DFT results

## Ga5Al2P3As4 (space group P1), germanium-on-aluminum substitution (Ge(Al)) (next to 4 As), 1 in 4
hybrid DFT (HSE06) results
calculated maximum gap around the Fermi energy: 1.526 eV
calculated occupied-unoccupied gap: 0.000 eV

## MgHN (space group Ama2), carbon-on-nitrogen substitution (C(N)), 1 in 16
r²SCAN+D3(BJ) results
calculated maximum gap around the Fermi energy: 1.548 eV
calculated occupied-unoccupied gap: 1.125 eV